an O vacancy holding one H in amorphous In-Sn oxide (In:Sn = 9:1), charge +1, with H bonded to In at 1.83 Å, In at 1.91 Å, and 2.61 Å from the nearest O
functional: DFT (r2SCAN)
remark: a learned potential made the glass; this method's wavenumbers just missed their lab check
highest-frequency H vibrational mode (harmonic): 1660 cm^-1
Bader atomic charge of H: -0.45 e

an O vacancy holding one H in amorphous SnO2, charge -1, with H bonded to Sn at 1.81 Å, Sn at 2.20 Å, and 2.57 Å from the nearest O
functional: DFT (r2SCAN)
remark: a learned potential made the glass; this method's wavenumbers just missed their lab check
highest-frequency H vibrational mode (harmonic): 1444 cm^-1
Bader atomic charge of H: -0.45 e